crystal; system; method; remark; ETS − E(gas-phase reactant) [eV]
reaction Mo(CH2CHCH2)Cp(CO)2* → Mo(CH2CHCH2)(CO)2* + (Cp)* on Mo(110) precovered with 1.1 (Cp) per nm²; slab area 1.75 × 10⁻¹⁴ cm² per cell; r²SCAN+rVV10//rev-vdW-DF2; "the same calculation in rev-vdW-DF2 missed its lab check on clean surfaces' barriers; the saddle has no imaginary mode on a rigid slab; a lower path may have been missed; DFT didn't follow the whole path"; -3.65